Calculated properties

Task: estimate the r2SCAN ΔSCF on r2SCAN+rVV10 geometries result for a surface Co atom (bonded to H and 9 Co, and to Si of the adsorbate; 0.1 Å above the adsorbate-free surface's top heavy atom; one of 3 alike) beside reacted SiH3(NiPr2) (split into C6H15NSi (on Co) and 2 × H (on Co)) on bare Co(0001) (coverage 1.19 per nm²) (remark: its lab check passed, but had no case like this; other products may be lower; about the mean of a spin-split line).
Answer: core-level Co 2p3/2 binding-energy shift (relative to the substrate's own line) -0.04 eV, initial-state part of the Co 2p3/2 shift (relative to the substrate's own line) -0.15 eV and final-state (screening) part of the Co 2p3/2 shift (relative to the substrate's own line) 0.11 eV